Computed values

tetragonal IrTaCa (#129), (101) surface plane, 11.2 Å slab / GGA-PBEsol / γ$_{surf}$ 1.68 J/m^2
antiferroelectric potassium cyanide, (001) surface plane, 5.3 Å slab / LDA / γ$_{surf}$ 0.43 J/m^2